1. MnCo$_3$N (#123): DFT (r2SCAN) site magnetic moment (max.) 3.00 Bohr magnetons, saturation magnetic polarisation J$_s$ 1.84 T, absolute DOS spin polarization at E$_F$ 63 %, energy gain of the FM state over the most stable alternative spin configuration 70.9 meV per magnetic atom
2. OsReCl$_6$ (#162): DFT (r2SCAN) E$_f$ -0.61 eV per atom
3. Sr$_5$CdPb$_3$ (#193): DFT (r2SCAN) theoretical density 6.01 g/cm3, energy above the convex hull of competing phases 71 meV per atom, atomization energy per atom 2.65 eV per atom, Fermi-level density of states 0.77 per eV per atom
4. CsTiCl$_3$ (#44): r2SCAN+rVV10 theoretical density 3.52 g/cm3, energy above the convex hull of competing phases 19 meV per atom, atomization energy per atom 4.05 eV per atom
5. AgMo6S8 (R-3): anisotropic Eliashberg theory in PBEsol critical temperature within the anisotropic Migdal–Eliashberg formalism 6.5 K [experiment: superconducting temperature 8.5 K (Chevrel)]
6. NaHfI5 (P-1): DFT (r2SCAN) theoretical density 4.72 g/cm3, energy above the convex hull of competing phases 8 meV per atom, atomization energy per atom 3.13 eV per atom
7. V$_3$Ir$_{11}$ (#65): DFT-PBE magnetization M 0.00 μB/atom
8. YCoC$_2$H (#38): DFT-PBE magnetization M 0.00 μB/atom